formula & space group & theory & volume per atom [Å³ per atom] \\
\hline
monoclinic AuAg$_{2}$Pd$_{3}$O$_{6}$ & P2/m, no. 10 & PBEsol & 13.5 \\